DFT results

Q: What does r2SCAN+rVV10 give for La-for-Hf substitution at the (010)-plane 180° ferroelectric domain wall in o-phase (Pca2_1) HfO2 (tetragonal pattern kept, polar layers in register, +1% biaxial strain across the polar axis, charge -1, defect at (0, 0, 0) of the non-polar parent cell, one defect per 53 Å² of wall) (remark: not checked against measurements; uncorrected for its images' field, which can attract the wall)?
A: The energy of attraction between the defect and the domain wall (negative if they repel) is 0.246 eV and the absolute value of the defect energy difference between the two domains is 0.000 eV.